Computed values

Calculations on the (023) surface plane of Hf₃BeN [#63] with r2SCAN yield a vacuum work function of 4.2 eV.
With r2SCAN, we obtain for Li₂HfN₂ [#164] a crystal density of 7.40 g/cm3, an energy relative to competing phases of -111 meV atom⁻¹ and a crystal binding energy relative to isolated atoms of 5.20 eV per atom.
With r2SCAN, we obtain for the (101) surface plane of TaV₃C [#62] a surface formation energy of 3.1 J/m².
Calculations on CsMg2P3O10 [Pbcn] with r2SCAN yield an electronic part of the relative permittivity at the r²SCAN level of 2.33.
With DD-RSH-CAM, we obtain for CaAg₂Se₂ [#164] a calculated band gap energy Eg from DD-RSH-CAM of 1.86 eV.
With r²SCAN+rVV10, we obtain for Nb2Ni5Te6 [P-1] a K0 of 57 GPa.
Calculations on ScAlB4 [P6/mmm] with r²SCAN+rVV10 yield a modulus of elasticity in shear of 141 GPa and a Young modulus of 344 GPa.
Calculations on Mg3Hg2Se5 [I-4m2] (compare: mixture) with LDA yield a calculated LDA band gap of 0.53 eV.
With HSE06, we obtain for La24InTi7O48 [P1] (remark: the magnetic order is undecided) a max. atomic moment of 0.59 μ_B, a saturation magnetic polarisation Js of 0.01 T and an energy gain of the FM state over the most stable alternative spin configuration of -36 meV per magnetic atom.
Calculations on PbP₇ [#14] with r2SCAN yield a crystal density of 3.90 g/cm3 and a crystal binding energy relative to isolated atoms of 3.36 eV per atom.
Calculations on LaRhTeO₆ [#163] with HSE06 yield a calculated minimum vertical gap between the valence and conduction bands of 4.15 eV.
With r2SCAN, we obtain for CdAl4Sb4S [Imm2] (elements: metals) a formation energy E_f of the most favorable swap defect between two different elements of 0.60 eV.